gas-phase dissociative ionization e⁻ + SiMe(NH2) → Si(NH2)⁺ + CH3 + 2 e⁻ | B2GP-PLYP-D3(BJ)//ωB97X-D3(BJ) (remark: not checked against measurements) | thermodynamic energy threshold E$_{thr}$ at 0 K: 9.81 eV
the gas-phase dissociative electron attachment e⁻ + Sn(OAc)2 → Sn(OAc) + OAc⁻ | r²SCAN-D4//ωB97X-D3(BJ) (remark: not checked against measurements) | thermodynamic energy threshold E$_{thr}$ at 0 K: 1.03 eV
gas-phase dissociative electron attachment e⁻ + Ir(CO)(CNMe) → Ir(CO)⁻ + CNMe, CNMe: methyl isocyanide | r²SCAN-D4//ωB97X-D3(BJ) (remark: not checked against measurements; includes a large, rough spin-orbit shift) | thermodynamic energy threshold E$_{thr}$ at 0 K: 1.23 eV
the gas-phase ion-pair formation e⁻ + Ni(CO)3(NMe3) → Ni(CO)2(NMe3)⁻ + CO⁺ + e⁻ | B2GP-PLYP-D3(BJ)//ωB97X-D3(BJ) (remark: not checked against measurements; the double hybrid and the other functionals disagree; spin-contaminated) | thermodynamic energy threshold E$_{thr}$ at 0 K: 17.66 eV